Calculated properties

When Y3Sc2InN6 [C2/m, no. 12] is calculated with DD-r²SCANH, the calculated largest gap near EF is 1.782 eV and the calculated highest occupied to lowest unoccupied eigenvalue gap is 1.782 eV.
We ran r²SCAN+D3(BJ)-ATM on a neutral V vacancy (site 4 of 4) in V8GaC4 [P-1] (26-atom cell) and found that its DOS within ~0.4 eV of EF is 0.664 states/eV per atom.
We ran HISS on the (010) surface of SrNiF4 [Cmc21] (21.5 Å film) (remark: not the ground state) and found that its total magnetic moment per atom is 0.33 Bohr magnetons per atom.
When the (100) surface of CaAuCuGe2 [I-4m2, no. 119] (thickness t = 8.5 Å) is calculated with hybrid DFT (HSE06) (remark: doubtful: it includes the strain energy of another functional's geometry), the γ_surf is 0.96 J/m2.
When Pt4Cu5Al [P-1] is calculated with DFT (r2SCAN), the a-axis lattice constant is 4.430 Å, the unit-cell edge length b is 5.272 Å and the unit cell dimension c is 6.126 Å.
We ran BEEF-vdW on the (110) surface of BaScAuTe3 [Cmcm, no. 63] (thickness t = 12.5 Å) (remark: doubtful: the cells may differ in a second way, such as a distortion that only some of them made, so their differences needn't come from the stated change) and found that its electron affinity is 4.09 eV.
When Cl-site S in Cs4HClBr2 [P2/m, no. 10] (substituted fraction x = 1/4) is calculated with HSEsol, the calculated largest gap near EF is 3.389 eV, the calculated highest occupied to lowest unoccupied eigenvalue gap is 0.763 eV, the total spin moment ms of the cell is 1 μB and the largest on-site spin moment is 0.883 μB.
We ran PBEsol+SOC on a slab cut parallel to the (010) plane of Y2CuTe (thickness ≈ 11 Å, indices referred to the ordered cell) and found that its DOS within ~0.2 eV of EF is 0.752 states/eV per atom.
When the (100) surface of RbBaBr3 [Pmmn, no. 59] (thickness t = 9.8 Å) is calculated with hybrid DFT (HSE06), the γ_surf is 0.20 J/m2.
When Zn substituting for In in chalcopyrite AgInS2 [I-42d] (1 in 8) is calculated with PET-OMAD-S+D3(BJ) (machine-learned potential), the substitutional energy is 0.16 eV.
When the (10-10) surface of Ir5Co [P-62m, no. 189] (thickness t = 8.1 Å) is calculated with DFT (r2SCAN) (remark: not the ground state), the total magnetic moment per atom is 0.41 Bohr magnetons per atom.
We ran PET-MAD-S 1.6 (machine-learned potential) on MoTi2Al3 [Pm, no. 6] (remark: doubtful: it relaxed to a cell whose proportions differ from the given one's by over 8%) and found that its volume is 15.7 Å^3/atom.
When Y4CuZn2Ga [R-3m, no. 166] is calculated with hybrid DFT (HSE06), the DOS within ~0.4 eV of EF is 0.627 states/eV per atom.
When a neutral Mg vacancy in Mg2ZnGa9 [P4/mmm] (24-atom cell) is calculated with DFT (r2SCAN), the DOS within ~0.4 eV of EF is 0.336 states/eV per atom.
When Bi substituting for Nb in Nb4O5 [P42/nmc] (1 in 16) is calculated with DFT (r2SCAN), the DOS within ~0.4 eV of EF is 0.307 states/eV per atom.
We ran r²SCAN+D3(BJ) on HgO [C2/c, no. 15] (remark: doubtful) and found that its hole effective mass mh* harmonically averaged over directions is 1.081 m0.